DFT results

DFT (r2SCAN) predicts that an O vacancy in the interfacial region of orthorhombic HfO2(100) on amorphous SiO2 (site 1.8 Å deep in the orthorhombic HfO2 layer from interface 2, bound to 3 Hf atoms) (remark: one site in one model; shallow levels aren't counted) has a most stable charge state for E_F at the valence band maximum of orthorhombic HfO2 of 2 e and a lowest-formation-energy charge state at the CBM of orthorhombic HfO2 of -2 e.